First-principles data

With MS1, we obtain for La3CAs in Pm-3m an electronic DOS in a window of about ±0.2 eV centered on the Fermi energy of 0.689 states/eV per atom.

Calculations on LaCuAuGe2 in I-4m2 with WC yield an electronic DOS in a window of about ±0.2 eV centered on the Fermi energy of 0.268 states/eV per atom.

Calculations on Ti5ZnAl4 in P4/mmm with r²SCAN+rVV10 (remark: doubtful: it includes the strain energy of another functional's geometry) yield a formation energy of -0.41 eV atom⁻¹.

Calculations on L10 AuCu with LDA yield a calculated E_gap of 0.00 eV.

With PET-OMAD-S+D3(BJ) (machine-learned potential), we obtain for ZrSn2S3Se3 in P3m1 a lowest zone-center optical phonon frequency (negative if imaginary) of 28.80 cm-1.

With r2SCAN, we obtain for wurtzite ZnSe in P63mc an a-axis lattice constant of 3.999 Å, a c of 6.571 Å, a theoretical density of 5.267 g cm⁻³, a mean nearest-neighbour distance of 2.453 Å, a shortest Zn nearest-neighbour distance of 2.453 Å and a longest Zn–X distance (X = first-shell neighbor) of 2.458 Å. Measurements on it find a = 4 Å (wurtzite, metastable phase) and a density of 5.28 g/cm³ (wurtzite).

Calculations on CuInSTe in I2_12_12_1 with HSE06 yield a calculated E_gap of 0.79 eV.

With HISS, we obtain for Co3Ni in Pm-3m (remark: doubtful: the cell isn't fully relaxed) an electronic DOS in a window of about ±0.2 eV centered on the Fermi energy of 0.332 states/eV per atom, a spin polarisation near the Fermi level of -45.31 % and a largest local spin magnetic moment μ_spin of 2.053 μB.

With r²SCAN+SOC, we obtain for V3Sn in P4/mmm an electronic DOS in a window of about ±0.2 eV centered on the Fermi energy of 0.818 states/eV per atom and an average band velocity magnitude at EF of 2.417 10⁵ m/s.

Calculations on K2NaH2F in Cm (+1.2% biaxial strain in the (001) plane) with GW (G0W0@r²SCAN) yield a calculated E_gap of 6.09 eV.

Calculations on Y2Sc3In2N7 in R3m with HSE06 yield a calculated lowest direct band-gap energy E_dir of 2.302 eV.

With SCAN+rVV10, we obtain for RbLiZrF6 in P312 a formation energy of -3.70 eV atom⁻¹.